{"formula": "one In atom on free-standing pristine monolayer 1H-MoS2", "case": "where it lands, in a periodic sheet of 81 atoms", "xc": "r2SCAN+rVV10", "remark": "the spin state depends on the k-mesh", "HOMO energy relative to the vacuum level on the atom's side [eV]": -4.02, "ε_LUMO relative to E_vac on the atom's side [eV]": -3.94}
{"formula": "surface decomposition of CH3CH2CH2* to CH3CHCH2* + H* on the Si termination of CoSi2(111)", "xc": "harmonic transition-state theory on optB88-vdW//rev-vdW-DF2", "remark": "the same calculation in rev-vdW-DF2 missed its lab check on barriers", "log10 k_fwd (s⁻¹) at 200 °C": 1.3, "log10 k_fwd (s⁻¹) at 300 °C": 3.3, "log10 k_fwd (s⁻¹) at 400 °C": 4.7, "base-10 logarithm of the per-site reverse rate constant in s⁻¹ at 300 °C and unit coverages": 9.2}
{"formula": "a free-standing (-101) film of 8 cation layers cut from monoclinic (P21/c) HfO2", "case": "at +1.5% biaxial strain, bare", "xc": "r2SCAN+rVV10", "remark": "not checked against measurements", "layer-averaged bond length for cation layer 1 (layer 1 outermost, both faces averaged) [Å]": 2.034, "layer-averaged bond length for cation layer 2 (layer 1 outermost, both faces averaged) [Å]": 2.132, "layer-averaged bond length for cation layer 3 (layer 1 outermost, both faces averaged) [Å]": 2.160, "layer-averaged bond length for cation layer 4 (layer 1 outermost, both faces averaged) [Å]": 2.133}
{"formula": "cobalt aluminide", "sg": "Pm-3m", "case": "[111] tensile deformation with full transverse and shear relaxation", "xc": "r2SCAN", "remark": "run without spin, though a magnetic state lies lower at the highest stress", "d(Co–Al) of the most stretched bond at tensile strain ε = 27.5% [Å]": 3.114, "d(Co–Al) of the most stretched bond at tensile strain ε = 30% [Å]": 3.175, "d(Co–Al) of the most stretched bond at tensile strain ε = 32.5% [Å]": 3.236}